First-principles data

Task: estimate the GGA-PBE result for Ag₄SrSb₂ (space group R3̄m).
Answer: density 7.56 g/cm³, energy above competing phases 12 meV/atom, cohesive energy 2.76 eV/atom and states at Fermi level 0.14 per eV per atom

Q: What does r2SCAN+rVV10 give for K₂Se (space group P4₂/mnm)?
A: The density is 1.95 g/cm³, the energy above competing phases is 128 meV/atom and the cohesive energy is 2.68 eV/atom.
In experiments on K2Se (Fm-3m), the density is 2.29 g/cm³ and the cohesive energy is 175 kcal/mol, or 2.53 eV per atom (298 K).

Q: What does GGA-PBE give for ScTi2Al (space group Cmcm)?
A: The density is 3.80 g/cm³, the energy above competing phases is 72 meV/atom, the cohesive energy is 4.73 eV/atom and the states at Fermi level is 1.45 per eV per atom.

Task: estimate the r2SCAN+U result for MoScO₃ (space group R3c).
Answer: density 5.27 g/cm³

Task: estimate the r2SCAN+rVV10 result for CaIn2Te2I2 (space group P3m1).
Answer: density 4.90 g/cm³, energy above competing phases 7 meV/atom and cohesive energy 3.24 eV/atom

Task: estimate the GGA-PBE result for AlNaH₄ (space group P1̄).
Answer: density 0.88 g/cm³ and energy above competing phases 18 meV/atom
Experimentally, AlNaH4 (phase not stated) has a density of 1.27 g/cm³ (X-ray density, tetragonal, X-ray diffraction).

Task: estimate the r2SCAN+U result for VFe₃O₆ (space group Pna2₁).
Answer: density 4.89 g/cm³ and energy above competing phases 28 meV/atom

Task: estimate the r²SCAN result for Sr2CaO3 (space group C2/c).
Answer: density 4.55 g/cm³, energy above competing phases 26 meV/atom and cohesive energy 5.40 eV/atom

Q: What does r2SCAN+U+rVV10 give for Tl2Ti2BrCl5 (space group C2)?
A: The density is 4.84 g/cm³ and the energy above competing phases is 11 meV/atom.

Task: estimate the r²SCAN result for K2MgCl2F2 (space group I4/mmm).
Answer: density 2.58 g/cm³ and energy above competing phases 82 meV/atom

Task: estimate the r²SCAN result for GaCaO₂Cl (space group C2/m).
Answer: density 3.68 g/cm³, energy above competing phases -15 meV/atom and cohesive energy 4.94 eV/atom

Task: estimate the GGA-PBE result for fluorite CdF2 (space group Fm-3m).
Answer: density 6.07 g/cm³, energy above competing phases -1133 meV/atom and cohesive energy 3.20 eV/atom
When it is measured, the density is 6.382 g/cm³ (293 K, given as specific gravity) and the cohesive energy is 229.8 kcal/mol.